Calculated properties

AlGa2As2Sb (space group P3m1, trigonal) was studied in SevenNet-0 (machine-learned potential), where its G_Hill equals 22.22 GPa, its Young's modulus E in the Hill approximation equals 58.47 GPa, its elastic modulus C11 equals 85.12 GPa, its elastic modulus C12 equals 38.01 GPa, its elastic modulus C13 equals 34.01 GPa and its elastic modulus C33 equals 93.33 GPa.